compound	symmetry	system	theory	remark	result
cubic Ni3W	Pm-3n	-	PET-OMat-S (machine-learned potential)	-	ΔEf -0.02 eV atom⁻¹
rhombohedral InSe	-	-	rev-vdW-DF2	-	lowest ω_opt(Γ) (< 0 if imaginary) 37.90 cm^-1
Mo2CuAl5	P4/mmm	-	r2SCAN	-	unit-cell parameter a 3.757 angstrom; cell length c 8.217 angstrom; D_calc 5.590 g/cm^3; mean distance to the closest neighbouring atom 2.656 angstrom
Fe6Co3Si2Ge	C2/m	-	r2SCAN	-	average distance from Ge to its 12 nearest neighbors 2.554 angstrom; average distance from Si to its 12 nearest neighbors 2.537 angstrom
NbPd4	I4/m	-	AM05	-	calculated VBM–CBM gap 0.00 eV
tetragonal Li2KRbSe2	P4mm	under biaxial strain of -3% in the (110) plane	MACE-MPA-0 (machine-learned potential)	-	E_strained − E_unstrained 7.927 meV/atom; mean in-plane stress (negative in compression) -1.773 GPa
tetragonal ZnNb2	P4/nmm	-	HSE06	without LO-TO splitting	maximum zone-center phonon frequency (no LO-TO splitting) 219 cm^-1
hexagonal Sn2Al3PtCa3	P-62m	-	PET-OMAD-S (machine-learned potential)	-	lowest ω_opt(Γ) (< 0 if imaginary) 80.87 cm^-1